r2SCAN predicts that La3FeO6 (Cmc21, orthorhombic) has a bulk modulus of 123 GPa. r2SCAN gives SmPd2Pt3 (P6/mmm) a bulk modulus of 184 GPa.